Computed values

crystal, system, method, remark, result
gas-phase reaction IrBr3 → IrBr2 + Br, -, a collision-limit estimate on r²SCAN-D4//PBE0-D3(BJ), not checked against measurements; a ground state's spin is unsure; spin-orbit coupling is treated only roughly, log10 of an upper bound on the high-pressure rate constant in s⁻¹ (200 °C) -9.5; log10 of an upper bound on the high-pressure rate constant in s⁻¹ (300 °C) -5.2; log10 of an upper bound on the high-pressure rate constant in s⁻¹ (400 °C) -2.2
gas-phase reaction Ga(NMe2)3 + NH3 → Ga(NH2)(NMe2)2 + HNMe2, -, PBE0-D3(BJ), not checked against measurements, reaction enthalpy at 298 K -1.0 kJ/mol; reaction entropy at 298 K and 1 bar 37 J/(mol K)
non-crystalline MoO3 bearing 4.1 surface OH per nm² as a stand-in for the native oxide of Mo metal in comparison with non-crystalline SiO2 bearing 4.1 surface OH per nm², "initial uptake of MoOF4 with no inhibitor, precursor pressure of 10 Pa", transition-state theory on r²SCAN+rVV10 (no better than guessing on published processes), "this method missed its lab check on sticking probabilities; first steps on ideal surfaces, not a film's selectivity; one patch of a glass that a learned potential made; the slab has a lower form; this approach missed its lab check on selectivity; uptake on oxidised Mo is rough", log10 of the uptake rate on oxidised Mo over that on SiO2 (250 °C) -2.7; log10 of the uptake rate on oxidised Mo over that on SiO2 (400 °C) -1.8; log10 of the uptake rate on oxidised Mo over that on SiO2 (550 °C) -1.1
elementary step Zn(C2H5)* → Zn* + C2H5* on the (111) surface of nickel, -, harmonic transition-state theory on optB88-vdW//rev-vdW-DF2, the same calculation in rev-vdW-DF2 missed its lab check on barriers, "log10 of the forward rate constant in s⁻¹ (200 °C) 4.5; log10 of the forward rate constant in s⁻¹ (300 °C) 5.8; log10 of the forward rate constant in s⁻¹ (400 °C) 6.8; log10 of the backward rate constant in s⁻¹ (300 °C, per site at unit coverages) 7.3"